PBEsol run on SrNiCuZn (R3m) finished: E_f = -0.2 eV/atom
PBEsol run on AgNi5 (No. 123) finished: E_f = 0.1 eV/atom
vdW-DF run on Sn4CdSe5 (No. 87) finished: E_f = -0.5 eV/atom
LDA run on ordered WGe0.25Si1.75 (No. 99) (remark: doubtful: it includes the strain energy of another functional's geometry) finished: E_f = -0.4 eV/atom
PET-OMAD-S (machine-learned potential) run on Ti3Mo2Ge3C8 (P3m1) finished: E_f = 0.3 eV/atom
r2SCAN run on Al7P2As3N2 (No. 160) finished: E_f = -0.6 eV/atom
PET-OMat-S (machine-learned potential) run on CuRh2Nb (No. 123) finished: E_f = -0.3 eV/atom
LDA run on MgCd4S3Te2 (No. 160) finished: E_f = -0.7 eV/atom
SG4 run on Hg3Cd3Se5Te (No. 156) finished: E_f = -0.3 eV/atom
MACE-MPA-0 (machine-learned potential) run on AuNiPd4 (No. 123) finished: E_f = 0.0 eV/atom
LDA run on WAlScO6 (No. 163) (remark: doubtful: it includes the strain energy of another functional's geometry) finished: E_f = -3.2 eV/atom
PBEsol+D3(BJ) run on Bi2Al5AsSe3 (No. 25) finished: E_f = -0.3 eV/atom